Computed values

Task: estimate the DFT-r2SCAN result for Ni3In2Sb2 (C2/m, #12).
Answer: lattice constant a 12.37 Å, lattice constant b 4.104 Å, lattice constant c 5.080 Å, density 8.542 g/cm³, mean distance to the nearest neighbour 2.556 Å and β of the conventional cell 101.8 °

Task: estimate the MACE-MPA-0 (machine-learned potential) result for the (100) surface plane of La2NiS4 (I4/mmm, #139) (7.0 Å film).
Answer: surface energy 0.4 J/m²

Q: What does DFT-PBEsol give for Zn substituting for In in InSn (Pm-3m) (1 in 16) (remark: doubtful)?
A: The substitution energy is 0.4 eV.

Q: What does DFT (LDA) give for the (110) surface plane of CoNiGeSi (Pmm2, #25) (8.9 Å film) (remark: doubtful: it includes the strain energy of another functional's geometry)?
A: The surface energy is 1.4 J/m².

Q: What does PET-OMat-S (machine-learned potential) give for neutral antisite Al on the Te sublattice (Al_{Te}) (4-fold site) in NaAlTe2 (Amm2, #38) (36-atom cell, from the pure elements) (remark: doubtful: it includes the strain energy of another functional's geometry)?
A: The formation energy is 2.2 eV.

Q: What does DFT-r2SCAN give for ZnCdSSe (I212121) (remark: doubtful: it includes the strain energy of another functional's geometry)?
A: The energy of mixing from Cd2SSe and Zn2SSe in the P-4m2 structure is 5.736 meV/atom.

Q: What does HSE06@PBE give for a neutral vacancy on the O sublattice (V_{O}) (2-fold site) in Rb3As5O9 (P31m, #157) (34-atom cell) (remark: doubtful)?
A: The calculated widest gap near the Fermi level is 2.038 eV.

Q: What does DFT (LDA) give for TiGe2SiO8 (Pmmn)?
A: The hole mass (harmonic mean over directions) is 1.448 m_e.

Q: What does DFT-PBE give for a neutral Bi vacancy (10-fold site) in LuLaPt2Bi2 (R3m) (24-atom cell)?
A: The mean outward shift of the defect site's first shell of neighbours is 0.008 Å and the largest shift of a host atom is 0.176 Å.

Q: What does DFT-PBEsol give for Sc2AlRu (P4/mmm, #123)?
A: The elastic Debye temperature is 440.0 K.

Task: estimate the DFT-PBEsol result for W3Mo2C2P3 (P3m1, #156).
Answer: density of states within about 0.4 eV of the Fermi level 0.380 states/eV per atom

Task: estimate the DFT-PBEsol result for YScTa2O8 (P2, #3).
Answer: mean distance from Y to its 8 nearest neighbours 2.429 Å and mean distance from Sc to its 8 nearest neighbours 2.373 Å

Task: estimate the DFT-PBE result for the (11-20) surface plane of SrIn2SbP (P6_3mc, #186) (8.8 Å film).
Answer: electron affinity 3.4 eV

Task: estimate the DFT-PBEsol result for the (010) surface plane of beta-NbNO (10.0 Å film).
Answer: mean distance to the nearest neighbour 1.966 Å, distance between the film's outermost nuclei 8.990 Å and shortest distance between two atoms 1.874 Å

Task: estimate the rev-vdW-DF2 result for a 2D sheet of ordered W0.5Mo0.5Te2 (Pmma, #51) (2 layers) (remark: doubtful).
Answer: hole mass (harmonic mean over directions) 0.567 m_e

Q: What does SCAN give for the (001) surface plane of pyrite platinum diphosphide (5.7 Å film) (remark: doubtful: it includes the strain energy of another functional's geometry)?
A: The surface energy is 1.5 J/m².

Q: What does DFT (LDA) give for a sheet of PdNb2S6 (C2/m) (1 layer)?
A: The density of states within about 0.2 eV of the Fermi level is 0.161 states/eV per atom.

Task: estimate the PET-OMat-S (machine-learned potential) result for the (010) surface plane of TiTaGe2 (Amm2, #38) (7.5 Å film) (remark: doubtful).
Answer: surface energy 1.4 J/m²

Q: What does WC give for the (001) surface of ZnBi2O6 (P42/mnm) (19.9 Å film)?
A: The work function is 6.7 eV.

Task: estimate the r2SCAN+rVV10 result for a 2D sheet of BiSbTe3 (R3m, #160) (2 layers).
Answer: cleavage energy 0.3 J/m²

Q: What does DFT-PBE give for ordered InAl0.5Ga0.5S3 (R3, #146)?
A: The density is 4.212 g/cm³, the mean distance to the nearest neighbour is 2.472 Å, the lattice constant a is 6.417 Å, the lattice constant c is 17.20 Å, the mean distance from Ga to its 6 nearest neighbours is 2.521 Å and the mean distance from Al to its 6 nearest neighbours is 2.454 Å.

Q: What does DFT-r2SCAN give for a Zn atom occupying a Mg lattice site (Zn_{Mg}) (4-fold site) in Mg2Sn3O8 (P6_3mc, #186) (1 in 4)?
A: The calculated widest gap near the Fermi level is 2.681 eV and the calculated gap between filled and empty levels is 2.681 eV.

Q: What does DFT-r2SCAN give for Ag9GaSn2 (P-3m1, #164)?
A: The density is 9.677 g/cm³, the mean distance to the nearest neighbour is 2.910 Å, the lattice constant a is 5.932 Å, the lattice constant c is 7.196 Å, the mean distance from Ga to its 12 nearest neighbours is 2.932 Å and the mean distance from Sn to its 12 nearest neighbours is 2.969 Å.

Task: estimate the DFT-PBE result for ilmenite-type potassium metaantimonate.
Answer: electron effective mass 0.45 electron masses